Simulation summary

1. CrFe4Pt [F-43m]: hybrid DFT (HSE06) average DOS within approximately ±0.2 eV of the Fermi level 0.241 states/eV per atom, spin polarization near the Fermi level 9.85 %, polycrystalline shear modulus in the Voigt-Reuss-Hill approximation 76.83 GPa, isotropic Young's modulus in the Voigt–Reuss–Hill (VRH) scheme 196.3 GPa, elastic constant C11 254.7 GPa, elastic constant C12 93.26 GPa
2. La3N2 [R-3m, #166]: DFT (LDA) average DOS within approximately ±0.2 eV of the Fermi level 0.672 states/eV per atom
3. Ti3WAu2 [P4/mmm, #123]: HISS average DOS within approximately ±0.2 eV of the Fermi level 0.497 states/eV per atom, spin polarization near the Fermi level -5.29 %
4. dicalcium cuprate (Ca2CuO3) [Immm, #71], -1% equibiaxial strain in (100): MS0 average DOS within approximately ±0.2 eV of the Fermi level 0.112 states/eV per atom
5. PdAu2In4 [R-3m, #166]: TM average DOS within approximately ±0.2 eV of the Fermi level 0.375 states/eV per atom
6. PdPtGe [P4/nmm]: HSE12s+SOC average DOS within approximately ±0.2 eV of the Fermi level 0.138 states/eV per atom
7. NiTe5 [Cmmm, #65], 1.5 GPa: DFT (r2SCAN) average DOS within approximately ±0.2 eV of the Fermi level 0.427 states/eV per atom
8. Co2Al2Si [P-3m1, #164], uniaxial strain ∥ [0001]: +2%, transverse dimensions constant: vdW-DF3-opt2 average DOS within approximately ±0.2 eV of the Fermi level 0.607 states/eV per atom, strain-induced change in total energy 4.167 meV/atom, longitudinal stress in uniaxial tension (+) or compression (−) 5.391 GPa